First-principles data

Compound, Space group, Functional, Bulk modulus K [GPa]
YLaSi2, No. 38, hybrid DFT (HSE06), 79
B5N2P2As, No. 119, DFT (PBEsol), 205
GaIn4AsSb4, No. 160, PET-OMAD-S (machine-learned potential), 45
Al5Cu, No. 47, EAM (force field), 123
HfWS4, P21, PET-MAD-S 1.6 (machine-learned potential), 87
CuPdSc, No. 63, MACE-MPA-0 (machine-learned potential), 99
IrMnHf2, No. 123, DFT (PBEsol), 206
Ge4SnSiN8, No. 160, DFT (PBEsol), 231
Al2Ga4BiScN8, No. 6, MACE-MPA-0 (machine-learned potential), 137
Zr4FeAg, P4/mcc, PET-OMat-S (machine-learned potential), 97
Sn2AuCu5, No. 38, PET-OMat-S (machine-learned potential), 101
Hg2Mg2SeS3, No. 6, DFT (r2SCAN), 56
Mg4Ag5AuInHg, P2/m, DFT (r2SCAN), 78
HgCd2S2Te, No. 119, SevenNet-l3i5 (machine-learned potential), 44
CoMo2Ti3, No. 123, MACE-MPA-0 (machine-learned potential), 148
Pt4Sr3BaTe4, No. 12, PET-MAD-S 1.6+D3(BJ) (machine-learned potential), 67